Calculated properties

compound	space group	functional	remark	surface energy γ [J m⁻²]
(021) monoclinic Bi8TiF6 surface	C2/m	r²SCAN	perhaps lowered by a distortion	0.12